Calculated properties

| formula | space group | theory | energy of formation [eV per atom] | measured |
|---|---|---|---|---|
| K3Ca2RuO6 | C2/m | DFT-r2SCAN | -2.09 | - |
| Ta3Si | I-4 | DFT-r2SCAN | -0.46 | Ta3Si (P42/n): formation enthalpy -154 kJ/mol (298 K) |
| RbTlSnCl4 | I4mm | r²SCAN+rVV10 | -1.46 | - |
| BaMg2InSn | P4/nmm | DFT-r2SCAN | -0.52 | - |
| Cu2Al3 | R-3m | DFT-r2SCAN | -0.10 | - |
| ZrTi2Se4 | C2/m | DFT-r2SCAN | -1.40 | - |
| Ba2LaAl2As4 | C2/m | r²SCAN+rVV10 | -1.17 | - |
| Ca6YTe8 | Fm-3m | r²SCAN+rVV10 | -1.76 | - |
| SbNH3F6 | C2/c | r²SCAN+rVV10 | -1.84 | - |
| Pd3CuSb8 | R-3 | DFT-r2SCAN | -0.23 | - |
| TiPd14Sn | P4/mmm | DFT-r2SCAN | -0.30 | - |
| Sc5MgSn3 | P6_3/mcm | DFT-r2SCAN | -0.61 | - |
| Ta5W4Zn | P4/mmm | DFT-r2SCAN | -0.07 | - |
| Tl2Cu2I5 | C2/m | r²SCAN+rVV10 | -0.34 | - |
| Na2LiOCl | P4/mmm | DFT-r2SCAN | -1.79 | - |
| La2CuSnO6 | P21/m | DFT-r2SCAN | -2.61 | - |